Calculations on interstitial H in amorphous In-Sn-Zn oxide (In:Sn:Zn = 4:1:1) (mean over O sites bonded to 1 In + 1 Sn + 1 Zn) with DFT (r2SCAN) (remark: a learned potential made the glass; not checked against measurements) yield an energy relative to the mean O site, charge state +1 of -0.11 eV.